Computed values

Formula & Space group & Case & Method & ⟨mh*⟩ (G₀W₀) [m_e] \\
\hline
chalcopyrite silver indium disulfide & - & - & G₀W₀@r2SCAN, with spin-orbit coupling where it matters, averaged at 300 K, over all directions & 0.72 \\
SrMgSi & Pnma & - & G₀W₀@r2SCAN, with spin-orbit coupling where it matters, averaged at 300 K, over all directions & 0.437 \\
Ga7AlP8 & F-43m & - & G₀W₀@r2SCAN, with spin-orbit coupling where it matters, averaged at 300 K, over all directions & 0.519 \\
SrSn3Te4 & Pm & start: r²SCAN, carriers: holes & G₀W₀@r2SCAN, with spin-orbit coupling where it matters, averaged at 300 K, over all directions & 0.35 \\
Ag2CdSnTe4 & I-42m & - & G₀W₀@r2SCAN, with spin-orbit coupling where it matters, averaged at 300 K, over all directions & 0.444 \\
Ba2Ca2Bi2S & I4/mmm & - & G₀W₀@r2SCAN, with spin-orbit coupling where it matters, averaged at 300 K, over all directions & 0.213 \\